Calculated properties

(101)-oriented Ca4PtAu surface [P4/mmm, #123], 8.1 Å thick film by mBEEF → workfunction 2.82 eV
ZrTi4 [I4/m] by PET-MAD-S 1.6 (machine-learned potential) → bulk modulus B 78 GPa
K3Ta2PbO9 [P-3m1, #164], substitutional Ba impurity at the K site (site 1 of 2), substitution level 1/6 by DFT (PBEsol) → ΔE_sub -4.59 eV
YbRh2Si2 [I4/mmm, #139], neutral Si-on-Rh antisite, supercell size: 25 atoms, reference: pure elements by r2SCAN meta-GGA → defect formation enthalpy ΔHf 2.71 eV
(100)-oriented SrRhGa3 surface [I4mm, #107], 13.0 Å thick film by mBEEF → electronic DOS in a window of about ±0.2 eV centered on the Fermi energy 0.532 states/eV per atom
Sr2CuO3 [Immm, #71], substitutional Rh impurity at the Sr site, substitution level 1/10 by r2SCAN meta-GGA → electronic DOS in a window of about ±0.4 eV centered on the Fermi energy 0.106 states/eV per atom, total spin magnetic moment of the cell 0.000 μB, maximum local spin moment 0.593 μB
ZrO2 [C2/m, #12] by HSE06 hybrid DFT → lattice constant a 6.146 angstrom, b-axis lattice constant 8.889 angstrom, lattice parameter c 5.728 angstrom, D_calc 4.608 g/cc, average nearest-neighbour interatomic distance 2.055 angstrom, lattice angle β of the conventional cell 121.6 ° [measured: ZrO2 (baddeleyite, P21/c): density = 5.826 g/cm³]
EuBi2O4Br [P4/mmm, #123], substitutional Y impurity at the Eu site, substitution level 1/4 by r2SCAN meta-GGA → ΔE_sub -1.71 eV
(110)-oriented Ru3Ir2NiAl2 surface [P4/mmm, #123], 7.7 Å thick film by r2SCAN meta-GGA → average nearest-neighbour interatomic distance 2.509 angstrom, film thickness t from the outermost nuclear positions 6.157 angstrom, separation of the closest pair of atoms 2.396 angstrom
Fe3Ni4Ga [Fmmm, #69] by HSE06 hybrid DFT (remark: doubtful: the cells may be in different spin or electronic states, so their differences needn't come from the stated change) → net spin moment 1.43 μB per atom
ZnCd3Hg6S4Te6 [Pm, #6] by SG4 → formation energy -0.23 eV per atom
Si6CGe5 [P1, #1], neutral missing Ge atom (site 3 of 3), supercell size: 36 atoms, reference: pure elements by DFT (PBEsol) → defect formation enthalpy ΔHf 2.09 eV